{"formula": "tetragonal LaTa2Ir2", "sg": "I4/mmm", "case": "Co_Ir, 1 out of 10", "xc": "PBEsol", "mean density of states in a window of roughly ±0.4 eV centred on EF [states/eV per atom]": 0.631}